DFT results

HSE06//r²SCAN+rVV10 run on hydroxylated monoclinic HfO₂(-111), with 2.3 terminal OH and 2.3 bridging OH per nm², after replacing 3.1 OH per nm² by Br, 1.31 nm² surface cell finished: VBM of the upper half of the slab vs. vacuum = -7.42 eV, lowest empty level of the top half of the slab, measured from vacuum = -2.39 eV